Computed values

When gaseous SiMe2(OMe)2 (name: dimethoxydimethylsilane) is calculated with ωB97M-V//ωB97X-D3(BJ), the O 2p share of the orbital emptied by vertical ionization is 48 %, the C 2p share of the orbital emptied by vertical ionization is 33 %, the H 1s share of the orbital emptied by vertical ionization is 10 % and the root-mean-square radius of the orbital emptied by vertical ionization is 2.0 Å.

When gaseous Hf(OH)4 (name: tetrahydroxohafnium) is calculated with ωB97M-V//ωB97X-D3(BJ), the O 2p share of the orbital emptied by vertical ionization is 99 % and the root-mean-square radius of the orbital emptied by vertical ionization is 2.0 Å.

When gaseous Lu(OH)3 (name: trihydroxolutetium) is calculated with ωB97M-V//ωB97X-D3(BJ), the O 2p share of the orbital emptied by vertical ionization is 96 % and the root-mean-square radius of the orbital emptied by vertical ionization is 2.1 Å.

When gaseous Si(OMe)4 (name: tetramethoxysilane) is calculated with ωB97M-V//ωB97X-D3(BJ), the O 2p share of the orbital emptied by vertical ionization is 77 %, the H 1s share of the orbital emptied by vertical ionization is 14 %, the C 2p share of the orbital emptied by vertical ionization is 6 % and the root-mean-square radius of the orbital emptied by vertical ionization is 2.2 Å.

When gaseous Ag(dmae) (name: (2-dimethylaminoethoxo)silver) is calculated with ωB97M-V//ωB97X-D3(BJ), the O 2p share of the orbital emptied by vertical ionization is 72 %, the H 1s share of the orbital emptied by vertical ionization is 12 %, the Ag 4d share of the orbital emptied by vertical ionization is 6 % and the root-mean-square radius of the orbital emptied by vertical ionization is 1.5 Å.

We ran ωB97M-V//ωB97X-D3(BJ) on gaseous ZnF(OH) (name: fluoro(hydroxo)zinc) and found that its O 2p share of the orbital emptied by vertical ionization is 92 % and its root-mean-square radius of the orbital emptied by vertical ionization is 1.1 Å.

When gaseous GeCl3(OSiH3) (name: trichloro(siloxy)germane) is calculated with ωB97M-V//ωB97X-D3(BJ), the O 2p share of the orbital emptied by vertical ionization is 47 %, the H 1s share of the orbital emptied by vertical ionization is 31 %, the Cl 3p share of the orbital emptied by vertical ionization is 12 %, the Si 3p share of the orbital emptied by vertical ionization is 8 % and the root-mean-square radius of the orbital emptied by vertical ionization is 2.0 Å.

When gaseous VO2F (name: fluorodioxovanadium) is calculated with ωB97M-V//ωB97X-D3(BJ), the O 2p share of the orbital emptied by vertical ionization is 98 % and the root-mean-square radius of the orbital emptied by vertical ionization is 1.5 Å.